When AlTa4C3 MAX phase (r2SCAN-relaxed structure) is calculated with r2SCAN + Boltzmann transport with a constant mean free path (remark: this method missed its lab check), the apparent carrier density from the size of the mean Hall coefficient at 295 K is 1.00 ×10²² cm⁻³ and the Hall mobility at 295 K per nm of mean free path is 3.56 cm²/(V s).

We ran r2SCAN + Boltzmann transport with a constant mean free path on WY3B7 (Cmcm, no. 63) (r2SCAN-optimized geometry with lattice parameters a < c < b) (remark: this method missed its lab check; the bands' parts of the mean Hall coefficient nearly cancel, so unequal scattering could change even its sign) and found that its apparent carrier density from the size of the mean Hall coefficient at 295 K is 0.228 ×10²² cm⁻³ and its Hall mobility at 295 K per nm of mean free path is 3.98 cm²/(V s).

When NaCl-type yttrium monoselenide (r2SCAN-relaxed structure) is calculated with r2SCAN + Boltzmann transport with a constant mean free path (remark: this method missed its lab check; the lattice has imaginary phonons at 295 K in one or more functionals), the apparent carrier density from the size of the mean Hall coefficient at 295 K is 2.66 ×10²² cm⁻³ and the Hall mobility at 295 K per nm of mean free path is 2.19 cm²/(V s).

When B2 RhTi (Pm-3m, no. 221) (r2SCAN-relaxed structure) is calculated with HSE06 + Boltzmann transport with a constant mean free path (remark: the same calculation in r2SCAN missed its lab check; the lattice has imaginary phonons at 295 K in one or more functionals), the apparent carrier density from the size of the mean Hall coefficient at 295 K is 7.06 ×10²² cm⁻³ and the Hall mobility at 295 K per nm of mean free path is 1.58 cm²/(V s).

When NbSe3 (P21/m) (r2SCAN structure, axes b < a < c) is calculated with HSE06 + Boltzmann transport with a constant mean free path (remark: the same calculation in r2SCAN missed its lab check; without dispersion, so weakly bound layers or chains may lie too far apart; so anisotropic that a polycrystal's value can lie far from the mean; numerically unsure, as it hardly conducts in one direction), the apparent carrier density from the size of the mean Hall coefficient at 295 K is 0.0931 ×10²² cm⁻³.

When cobalt diarsenide (Pnnm, no. 58) (DFT-r2SCAN optimised structure, c0 < a0 < b0) is calculated with HSE06 + Boltzmann transport with a constant mean free path (remark: the same calculation in r2SCAN missed its lab check; so anisotropic that a polycrystal's value can lie far from the mean), the apparent carrier density from the size of the mean Hall coefficient at 295 K is 8.95 ×10²² cm⁻³ and the Hall mobility at 295 K per nm of mean free path is 0.287 cm²/(V s).

When Cu4Zr3Si2 (P-62m, no. 189) (r2SCAN-relaxed structure) is calculated with r2SCAN + Boltzmann transport with a constant mean free path (remark: this method missed its lab check), the apparent carrier density from the size of the mean Hall coefficient at 295 K is 0.880 ×10²² cm⁻³ and the Hall mobility at 295 K per nm of mean free path is 2.28 cm²/(V s).

We ran HSE06 + Boltzmann transport with a constant mean free path on Pt3O4 (Pm-3n) (r2SCAN structure) (remark: the same calculation in r2SCAN missed its lab check) and found that its apparent carrier density from the size of the mean Hall coefficient at 295 K is 6.39 ×10²² cm⁻³ and its Hall mobility at 295 K per nm of mean free path is 0.545 cm²/(V s).

We ran PBEsol + Boltzmann transport with a constant mean free path on tantalum heminitride (P-3m1, no. 164) (r2SCAN-relaxed structure) (remark: the same calculation in r2SCAN missed its lab check) and found that its apparent carrier density from the size of the mean Hall coefficient at 295 K is 7.94 ×10²² cm⁻³ and its Hall mobility at 295 K per nm of mean free path is 0.797 cm²/(V s).

When Ru7B3 (P63mc, no. 186) (r2SCAN-relaxed structure) is calculated with LAK + Boltzmann transport with a constant mean free path (remark: the same calculation in r2SCAN missed its lab check), the apparent carrier density from the size of the mean Hall coefficient at 295 K is 2.55 ×10²² cm⁻³ and the Hall mobility at 295 K per nm of mean free path is 1.62 cm²/(V s).

When orthorhombic Sn2Ni3 (crystal structure from r2SCAN, cell edges b, a, c in order of increasing length) is calculated with r2SCAN with spin–orbit coupling + Boltzmann transport with a constant mean free path (remark: the same calculation in r2SCAN missed its lab check), the apparent carrier density from the size of the mean Hall coefficient at 295 K is 4.23 ×10²² cm⁻³ and the Hall mobility at 295 K per nm of mean free path is 1.00 cm²/(V s).

We ran LAK + Boltzmann transport with a constant mean free path on Re3N (P-6m2) (r2SCAN structure) (remark: the same calculation in r2SCAN missed its lab check) and found that its apparent carrier density from the size of the mean Hall coefficient at 295 K is 12.3 ×10²² cm⁻³ and its Hall mobility at 295 K per nm of mean free path is 0.589 cm²/(V s).

When full-Heusler SnNi2Lu (r2SCAN-relaxed structure) is calculated with PBEsol + Boltzmann transport with a constant mean free path (remark: the same calculation in r2SCAN missed its lab check), the apparent carrier density from the size of the mean Hall coefficient at 295 K is 7.09 ×10²² cm⁻³ and the Hall mobility at 295 K per nm of mean free path is 0.727 cm²/(V s).

When PbHgCa (P63/mmc, no. 194) (r2SCAN-relaxed structure) is calculated with HSE06 + Boltzmann transport with a constant mean free path (remark: the same calculation in r2SCAN missed its lab check), the apparent carrier density from the size of the mean Hall coefficient at 295 K is 1.73 ×10²² cm⁻³ and the Hall mobility at 295 K per nm of mean free path is 1.63 cm²/(V s).

We ran HSE06 + Boltzmann transport with a constant mean free path on Al3Pd2La (P6/mmm, no. 191) (r2SCAN-relaxed structure) (remark: the same calculation in r2SCAN missed its lab check) and found that its apparent carrier density from the size of the mean Hall coefficient at 295 K is 6.20 ×10²² cm⁻³ and its Hall mobility at 295 K per nm of mean free path is 0.836 cm²/(V s).

We ran LAK + Boltzmann transport with a constant mean free path on PbTaS2 (P63/mmc) (r2SCAN structure) (remark: the same calculation in r2SCAN missed its lab check; may not be converged; so anisotropic that a polycrystal's value can lie far from the mean) and found that its apparent carrier density from the size of the mean Hall coefficient at 295 K is 0.685 ×10²² cm⁻³ and its Hall mobility at 295 K per nm of mean free path is 4.23 cm²/(V s).